Simulation summary

- SrAlSiH in P3m1: r2SCAN centre of the most intense infrared absorption band 844 cm^-1, integrated intensity of the strongest infrared absorption band 3358 km/mol, sum of IR intensities 7436 km/mol, highest polar longitudinal optical phonon frequency 1356 cm^-1
- stibnite (antimony sulfide), conduction electrons: r2SCAN+SOC 300 K Seebeck coefficient when doped to 1e+18 carriers per cubic centimeter -534 μV K⁻¹, 300 K Seebeck coefficient when doped to 1e+19 carriers per cubic centimeter -338 μV K⁻¹, 300 K Seebeck coefficient when doped to 1e+20 carriers per cubic centimeter -152 μV K⁻¹, 300 K Seebeck coefficient when doped to 1e+21 carriers per cubic centimeter -23 μV K⁻¹
- breathing pyrochlore Cr4InCuS8: r2SCAN single-axis rms displacement u_rms (Cu, 298 K) 0.102 angstrom, single-axis rms displacement u_rms (In, 298 K) 0.083 angstrom, single-axis rms displacement u_rms (Cr, 298 K) 0.076 angstrom, single-axis rms displacement u_rms (S, 298 K) 0.080 angstrom
- CuV2O6 in P-1: r2SCAN phonon cut-off frequency ν_max 994 cm^-1, maximum longitudinal phonon frequency at the Gamma point 994 cm^-1, DOS-weighted average phonon frequency ωav 407 cm^-1, Debye temp. (from avg. phonon frequency) 780 K, largest phonon band gap 34 cm^-1, zero-point energy 75.6 meV atom⁻¹